CsRbBr$_{2}$F$_{2}$ (100) surface in I4mm, 4.2 Å slab by r2SCAN+D3(BJ) => E$_{vac}$ − E$_{CBM}$ 2.36 eV
Cd$_{3}$ZnO$_{4}$ in Cmmm, Zn$_\text{Cd}^{0}$ (site 1 of 2), 32-atom supercell, referenced to the pure elements by r2SCAN+D4 => formation energy E$_{f}$ -0.31 eV
TiMo$_{2}$ in I4/mmm by MACE-MPA-0 (machine-learned potential) => lowest optical phonon frequency at Γ (imaginary shown as negative) 179.2 cm⁻¹
CaAuAs (11$\bar{2}$0) surface in P6$_{3}$mc, 11.0 Å slab by PBEsol => average nearest-neighbour interatomic distance 2.666 angstrom, slab thickness d between the centres of the outermost atoms 9.793 angstrom, minimum atomic pair distance r$_{min}$ 2.494 angstrom
Ca2AgGa5 in Cmcm by r2SCAN => heat of formation -0.43 eV/atom
Tl2HfCl4IBr in Cm by PBEsol => atomic volume 30.2 Å³/atom
RhZn$_{7}$ in Fm$\bar{3}$m, Rh$_\text{Zn}^{0}$ (next to 12 Zn), rhodium-rich, 32 atoms/cell by LDA (remark: doubtful: it includes the strain energy of another functional's geometry) => formation energy E$_{f}$ -1.25 eV
CdSnZn$_{2}$Te$_{4}$ in I$\bar{4}$ by LDA (remark: doubtful: it includes the strain energy of another functional's geometry) => heat of formation -0.21 eV/atom
V3Ni2Ir in C2/m by r2SCAN => atomic volume 12.3 Å³/atom
Au$_{3}$Sb$_{2}$ (11$\bar{2}$0) surface in P$\bar{3}$m1, 9.9 Å slab by HSE06 (remark: doubtful) => density of states N(E) averaged over approximately E$_{F}$ ± 0.2 eV 0.377 states/eV per atom
HfPd$_{3}$Al$_{2}$ (10$\bar{1}$0) surface in P$\bar{3}$m1, 11.5 Å slab by PBEsol => surface energy per unit area 1.84 J m⁻²
Li2TlI3 in P-4m2 by PBEsol => calculated band gap 2.68 eV
TaIrRh in P63/mmc by PBEsol+DMFT => calculated band gap 0.00 eV
Ti$_{2}$V$_{2}$C$_{3}$ (001) surface in C2/m, 14.8 Å slab by r2SCAN (remark: doubtful: it includes the strain energy of another functional's geometry) => surface energy per unit area 2.43 J m⁻²
La2CuGa4Al3 in C222 by r2SCAN => cell parameter a 6.127 angstrom, length of lattice vector b 6.136 angstrom, c lattice constant 10.59 angstrom
V$_{5}$Rh$_{4}$Pd in P4/mmm, Ni$_\text{Rh}$ (site 1 of 2), 12.5% Ni substitution by PBEsol => density of states N(E) averaged over approximately E$_{F}$ ± 0.4 eV 1.030 states/eV per atom
H$_{6}$AlO$_{4}$I in C2/c, Se$_\text{I}$, substituted fraction x = 1/4 by PBEsol => calculated widest gap in the density of states around E$_{F}$ 3.325 eV, calculated E$_{gap}$ (HOMO-LUMO) 0.396 eV
L12 ZrPt3 in Pm-3m, (111) surface, 9.2 Å film by HSE12 => calculated band gap 0.00 eV
Ge$_{3}$Sn$_{2}$SiN$_{8}$ in Pm, Al$_\text{Sn}$ (site 1 of 2), substituted fraction x = 1/4 by PBEsol (remark: doubtful) => substitution energy -2.46 eV
CaSc$_{4}$Ga$_{5}$ (110) surface in P4/mmm, 9.5 Å slab by r2SCAN-L => WF 3.59 eV
SrGeSe$_{3}$ (001) surface in C2/m, 9.4 Å slab by HSE06 => E$_{vac}$ − E$_{CBM}$ 3.10 eV
KLaS$_{2}$ (11$\bar{2}$0) surface in R$\bar{3}$m, 10.6 Å slab by HSE06 => E$_{vac}$ − E$_{CBM}$ 1.81 eV
AuAg14Bi in Amm2, neutral O interstitial, 32-atom cell by SCAN+rVV10 => density of states N(E) averaged over approximately E$_{F}$ ± 0.4 eV 0.278 states/eV per atom
InVO$_{4}$, thin (001)-oriented layer, t ≈ 7 Å, outermost O atoms replaced with S by LDA => total magnetic moment per atom 0.10 μB per atom